Calculated properties

We ran TM on pyrite-type PbO$_2$ (+4.5% uniaxial strain along [001]) and found that its energy relative to the unstrained structure is 9.895 meV/atom and its applied uniaxial stress (σ > 0 for tension) is 5.596 GPa.
We ran GFN1-xTB (tight binding) on Sn$_3$Ge$_2$Si$_7$ (#156) (-2% biaxial strain in the (11-20) plane) and found that its energy relative to the unstrained structure is 6.821 meV/atom and its mean in-plane stress σ$_∥$ (positive = tensile) is -2.216 GPa.
We ran EAM (force field) on Ti$_3$Mo$_5$ (#123) (+2.4% biaxial strain in the (110) plane) and found that its energy relative to the unstrained structure is 18.06 meV/atom and its mean in-plane stress σ$_∥$ (positive = tensile) is 7.074 GPa.
We ran LDA on BN (F-43m) (+1% biaxial strain in the (111) plane) and found that its energy relative to the unstrained structure is 3.881 meV/atom and its mean in-plane stress σ$_∥$ (positive = tensile) is 10.49 GPa.
When NiAgCu$_5$ (#160) (+2% biaxial strain in the (0001) plane, other dimensions held) is calculated with r²SCAN (remark: doubtful), the energy relative to the unstrained structure is 10.57 meV/atom.
We ran GGA-PBEsol on LaAg$_5$Se$_4$ (#12) (+1.6% biaxial strain in the (100) plane, other dimensions held) and found that its energy relative to the unstrained structure is 4.498 meV/atom and its mean in-plane stress σ$_∥$ (positive = tensile) is 1.917 GPa.
When Hg$_4$STe$_3$ (#215) (-1.5% biaxial strain in the (001) plane) is calculated with SevenNet-l3i5+D3(BJ) (machine-learned potential), the energy relative to the unstrained structure is 1.098 meV/atom and the mean in-plane stress σ$_∥$ (positive = tensile) is -0.357 GPa.
When Zn$_2$Ge$_2$PAs$_3$ (#1) (+1% uniaxial strain along [100]) is calculated with CHGNet 0.3.0 (machine-learned potential), the energy relative to the unstrained structure is 0.196 meV/atom and the applied uniaxial stress (σ > 0 for tension) is 0.282 GPa.